DFT results

C2 Nb1 Ta1 (space group P6̄m2), P-6m2 order with 25% unlike pairs
functional: LDA
theoretical band-gap energy: 0.0 eV

I2 Pb1, sheet
functional: r²SCAN
E_vac − E_CBM: 3.8 eV

Ba1 O6 Sr1 Zr2 (space group Amm2), +3% biaxial strain in the (010) plane, other dimensions held
functional: PBE
mean in-plane stress σ∥ (positive = tensile): 8.264 GPa

HgZnS2 (space group P3m1)
functional: LDA
harmonic average of the effective mass of holes over crystal directions: 0.162 m_0

F3 Ni1 Rb1 (space group Pm3̄m)
functional: mBJ
highest spin magnetic moment among all atomic sites: 1.824 Bohr magnetons

Mn1 P1 S3 (space group C2/m), +1.5% uniaxial strain along [010]
functional: rev-vdW-DF2
remark: doubtful
effective mass of electrons: 1.82 m_0

Co3NiSi8 (space group C2/m), +1% uniaxial strain along [010]
functional: WC
DOS near EF (about ±0.4 eV): 0.283 states/eV per atom

In2Al4P3As3 (space group Cm)
functional: WC
harmonic average of the effective mass of holes over crystal directions: 0.233 m_0

Au2CdSnS4 (space group I-42m)
functional: PET-OMat-S+D3(BJ) (machine-learned potential)
formation energy: -0.3 eV/atom

Mo3 Ti1 (space group Cmmm)
functional: PBE
remark: without LO-TO splitting
top zone-centre optical mode: 249 cm-1

S3 Se3 Sn2 Ti1, sheet, +1% uniaxial strain along a shortest lattice vector
functional: HSE06
theoretical min. direct gap: 1.328 eV

Nb1 S4 Sc1 (space group I4̄)
functional: PBEsol
effective mass of electrons: 1.55 m_0

Mo1 N2 Ru1 (space group P3m1)
functional: r²SCAN
DOS near EF (about ±0.2 eV): 0.646 states/eV per atom

Hf1 O8 Ti3 (space group C2/m), +1.6% uniaxial strain along [001]
functional: PBE
maximum first-shell Ti–neighbour separation r_max: 2.053 angstrom
mean lateral strain ε_lat: -0.575 %

Na₂SO₄-V
functional: LDA
theoretical band-gap energy: 4.9 eV

pyrite-type MgTe2 (space group Pa-3)
functional: HSE06@PBE
theoretical band-gap energy: 1.8 eV

Re1 S4 V1 (space group P6̄m2)
functional: PBE+D3(BJ)
volume: 16 Å³/atom

anatase TiO2 (space group I41/amd), +1% biaxial strain in the (001) plane
functional: GFN1-xTB (tight binding)
frequency of the lowest Γ-point optical mode (negative values denote imaginary frequencies): -33.52 cm-1

Co1 Ge1 Ni1 Si1 (space group Pmc2₁), -1.5% uniaxial strain along [100]
functional: rev-vdW-DF2
DOS near EF (about ±0.2 eV): 0.348 states/eV per atom

B4 MgO, -2.4% uniaxial strain along [1-100], other dimensions held
functional: PBEsol
theoretical band-gap energy: 3.5 eV
measured: unstrained MgO (phase not stated): band gap = 7.8 eV (bulk value, approximate)

WMoO6 (space group Pmm2), -1.2% biaxial strain in the (001) plane
functional: PET-OMat-S (machine-learned potential)
E(ε) − E(0): 5.628 meV per atom
mean in-plane stress σ∥ (positive = tensile): -5.229 GPa

Ba3 Hf2 O9 Zr1 (space group P4/mmm)
functional: PBE
effective mass of electrons: 0.49 m_0

C2 Si1 Ti1 (space group P6₃mc), +3% biaxial strain in the (0001) plane, other dimensions held
functional: PBE
E(ε) − E(0): 26.84 meV per atom
mean in-plane stress σ∥ (positive = tensile): 11.68 GPa

Bi1 Cd1 Sb1 Te4, sheet, on the lattice of MnBiSbTe4
functional: LDA
E_vac − E_CBM: 4.5 eV